| crystal | space group | system | theory | result | measured |
|---|---|---|---|---|---|
| alpha-quartz germanium dioxide | P3₁21, #152 | - | r2SCAN meta-GGA | max. EO coefficient r_ij 0.99 pm/V; maximum electro-optic figure of merit n³r 4.93 pm/V; highest n³r normalized by the relative permittivity in the field direction 0.84 pm/V | - |
| Pr₃OsO₇ | Cmcm, #63 | - | r2SCAN meta-GGA | formation energy per atom -2.89 eV atom⁻¹ | - |
| B2 lead sulfide | - | - | r2SCAN meta-GGA | formation energy per atom -0.40 eV atom⁻¹ | PbS (galena, Fm-3m): formation enthalpy = -98.3 kJ/mol (298.15 K) |
| ordered ZnSn₀.₅Si₀.₅As₂ | I4̄2m, #121 | 600 K | r2SCAN meta-GGA | 50% quantile of the κ_L-weighted phonon frequency distribution 44 cm-1; 90% quantile of the κ_L-weighted phonon frequency distribution 99 cm-1 | - |